Simulation summary

RbK2H2F (space group I4/mmm, No. 139), (100)-oriented surface, 7.9 Å film; r2SCAN; ionization energy 3.4 eV
yttrium tantalate (space group I41md, No. 109), (110)-oriented surface, 7.3 Å film; r2SCAN; ionization energy 7.4 eV
Cs2CaCdI6 (space group P-3m1), (10-10) surface, 14.3 Å film; HSE06; ionization energy 6.2 eV
Cd5S3Se2 (space group Cm), (010) surface, 8.4 Å film; optB88-vdW; ionization energy 5.9 eV
MgCd2Hg2Te5 (space group R3m), (11-20) surface, 6.9 Å film; HSE06; ionization energy 5.6 eV
KGaH2 (space group Cmcm, No. 63), (001)-oriented surface, 4.5 Å film; r²SCAN+D3(BJ)-ATM+SOC; ionization energy 3.3 eV
FeC6Sn2N6 (space group P-3, No. 147), 2D sheet, 1 layer; rVV10; ionization energy 5.3 eV
Li2EuGeS4 (space group I-42m, No. 121), (100)-oriented surface, 6.5 Å film; HSE06; ionization energy 6.0 eV